Formula, Symmetry, System, Theory, Lattice thermal conductivity in its best direction at 300 K by the Boltzmann equation in HSE06 [W/(m K)], Mean lattice thermal conductivity with one isotope of each element at 300 K by the Boltzmann equation in HSE06 [W/(m K)], Share of the heat-carrying phonons' scattering that is by four-phonon collisions at 300 K by the Boltzmann equation in HSE06 [%], Free path beyond which half of the heat is carried at 300 K by the Boltzmann equation in HSE06 [nm], Lattice thermal conductivity along a at 300 K by the Boltzmann equation in HSE06 [W/(m K)], Lattice thermal conductivity along b at 300 K by the Boltzmann equation in HSE06 [W/(m K)]
cadmium arsenide (CdAs₂), I4₁22, temperature: 300, DFT-HSE06, 4.96, 3.49, 9.6, 60.1, 2.71, 2.71